DFT results

Formula, System, Method, Remark, Quadrupole coupling C_Q of ²H [MHz], Field-gradient asymmetry η
amorphous InGaZnO4 cooled from the melt at 3 K/ps, "H atom (of a hydroxyl; nearest O at 0.967 and 2.08 Å; its O has Zn at 2.00 Å (which has 3 O), In at 2.08 Å (6 O)) at interstitial H (charge -1; as a hydroxyl; nearest metals Zn at 2.5 Å, In at 2.5 Å, Zn at 2.5 Å, In at 2.6 Å and Zn at 2.6 Å)", r²SCAN, "such values missed their lab check, which had only other elements; a learned potential made the glass; it may ionize in a larger cell; metals trap two of the electrons, and in HSE06 such forms are almost never as stable as charge +1; includes a lasting rearrangement of the glass", 0.288, 0.08
amorphous Ga2O3, "H atom (neighbours Ga at 1.78 Å (which has 4 O), Ga at 1.78 Å (4 O); nearest O at 2.57 and 2.58 Å) at an O vacancy holding one H (charge +1; as H on metal; the missing O was bonded to 3 Ga; nearest metals Ga at 1.8 Å, Ga at 2.2 Å, Ga at 2.3 Å, Ga at 3.1 Å and Ga at 3.6 Å)", r²SCAN, "such values missed their lab check, which had only other elements; a learned potential made the glass", 0.065, 0.18
"In-Ga-Zn oxide (amorphous, 1:2:1 metal atomic ratio)", "H atom (neighbours Ga at 1.55 Å (which has 3 O); nearest O at 2.73 and 2.77 Å) at an O vacancy holding one H (charge +1; as H on metal; the missing O was bonded to 1 In and 2 Ga; nearest metals Ga at 1.6 Å, Ga at 2.8 Å, In at 2.8 Å, In at 2.9 Å and Zn at 3.2 Å)", r²SCAN, "such values missed their lab check, which had only other elements; a learned potential made the glass", 0.078, 0.09
amorphous In-Ga-Zn oxide (In:Ga:Zn = 1:1:4), "H atom (neighbours Zn at 1.81 Å (which has 4 O), Ga at 1.85 Å (5 O), Zn at 2.22 Å (4 O); nearest O at 2.44 and 2.53 Å) at interstitial H (charge -1; as H on metal; nearest metals Zn at 1.8 Å, Ga at 1.8 Å, Zn at 2.2 Å, Zn at 2.5 Å and Zn at 2.7 Å)", LAK on r²SCAN geometries, "such values missed their lab check, which had only other elements; a learned potential made the glass; usually not the lowest form at this charge; the sign means little, as η is near 1", -0.032, 0.89
amorphous In-Ga-Zn oxide (In:Ga:Zn = 2:1:2), "H atom (of a hydroxyl; nearest O at 0.985 and 1.80 Å; its O has Zn at 1.93 Å (which has 4 O), Zn at 1.96 Å (4 O)) at interstitial H (charge -1; as a hydroxyl; nearest metals Zn at 2.4 Å, In at 2.5 Å, Zn at 2.6 Å, Zn at 3.0 Å and In at 3.0 Å)", LAK on r²SCAN geometries, "such values missed their lab check, which had only other elements; a learned potential made the glass; it may ionize in a larger cell; metals trap two of the electrons, and in HSE06 such forms are almost never as stable as charge +1; includes a lasting rearrangement of the glass", 0.231, 0.07
amorphous In-Zn mixed oxide with a molar In-to-Zn ratio of 1:5, "H atom (neighbours Zn at 1.69 Å (which has 3 O), Zn at 1.72 Å (3 O); nearest O at 2.87 and 2.95 Å) at an O vacancy holding one H (charge +1; as H on metal; the missing O was bonded to 1 In and 3 Zn; nearest metals Zn at 2.0 Å, Zn at 2.2 Å, In at 2.6 Å, Zn at 2.7 Å and Zn at 3.2 Å)", LAK on r²SCAN geometries, "such values missed their lab check, which had only other elements; a learned potential made the glass", 0.050, 0.58
amorphous In-Zn mixed oxide with a molar In-to-Zn ratio of 1:2, "H atom (neighbours Zn at 1.78 Å (which has 3 O), In at 1.86 Å (3 O); nearest O at 2.53 and 2.60 Å) at an O vacancy with two H 4.1 and 4.2 Å away (charge 0; as two H on metals; the missing O was bonded to 4 In; the metals nearest to the vacant site are In at 2.3 Å, In at 2.6 Å, In at 2.6 Å, In at 2.8 Å and Zn at 3.0 Å)", r²SCAN, "such values missed their lab check, which had only other elements; a learned potential made the glass", 0.043, 0.76
"In-Ga-Zn oxide (amorphous, 1:1:2 metal atomic ratio)", "H atom (of a hydroxyl; nearest O at 1.038 and 1.48 Å; its O has Ga at 1.90 Å (which has 4 O), In at 2.22 Å (6 O), In at 2.47 Å (6 O)) at interstitial H (charge -1; as a hydroxyl; nearest metals Ga at 2.3 Å, Ga at 2.4 Å, In at 2.8 Å, In at 2.8 Å and Zn at 2.9 Å)", LAK on r²SCAN geometries, "such values missed their lab check, which had only other elements; a learned potential made the glass; it may ionize in a larger cell; metals trap two of the electrons, and in HSE06 such forms are almost never as stable as charge +1; includes a lasting rearrangement of the glass", 0.113, 0.25
amorphous Ga-Zn oxide (Ga:Zn = 5:1), "H atom (of a hydroxyl; nearest O at 0.981 and 1.89 Å; its O has Ga at 2.03 Å (which has 4 O), Ga at 2.10 Å (5 O), Zn at 2.36 Å (5 O)) at interstitial H (charge +1; as a hydroxyl; nearest metals Ga at 2.4 Å, Ga at 2.4 Å, Ga at 2.5 Å, Ga at 2.9 Å and Zn at 3.1 Å)", LAK on r²SCAN geometries, "such values missed their lab check, which had only other elements; a learned potential made the glass", 0.246, 0.12
amorphous Ga-Zn mixed oxide with a molar Ga-to-Zn ratio of 1:1, "H atom (neighbours Zn at 1.61 Å (which has 3 O), Zn at 1.67 Å (3 O); nearest O at 2.67 and 2.82 Å) at an O vacancy holding two H (charge 0; as two H on metals; the missing O was bonded to 2 Ga and 1 Zn; nearest metals Ga at 1.7 Å, Ga at 2.9 Å, Ga at 3.1 Å, Zn at 3.6 Å and Ga at 3.7 Å)", LAK on r²SCAN geometries, "such values missed their lab check, which had only other elements; a learned potential made the glass; includes a lasting rearrangement of the glass; the sign means little, as η is near 1", -0.050, 0.97
amorphous In-Ga oxide (In:Ga = 2:1), "H atom (of a hydroxyl; nearest O at 0.992 and 1.80 Å; its O has In at 2.09 Å (which has 5 O), In at 2.14 Å (6 O), In at 2.55 Å (6 O)) at interstitial H (charge +1; as a hydroxyl; nearest metals In at 2.5 Å, In at 2.5 Å, In at 2.8 Å, In at 3.0 Å and In at 3.1 Å)", r²SCAN, "such values missed their lab check, which had only other elements; a learned potential made the glass", 0.216, 0.08
amorphous In-Zn mixed oxide with a molar In-to-Zn ratio of 2:1, "H atom (of a hydroxyl; nearest O at 0.976 and 1.81 Å; its O has Zn at 1.91 Å (which has 4 O), In at 2.30 Å (6 O)) at interstitial H (charge +1; as a hydroxyl; nearest metals Zn at 2.4 Å, In at 2.6 Å, In at 2.8 Å, In at 2.9 Å and In at 3.0 Å)", LAK on r²SCAN geometries, "such values missed their lab check, which had only other elements; a learned potential made the glass; the structure isn't a minimum in HSE06", 0.254, 0.09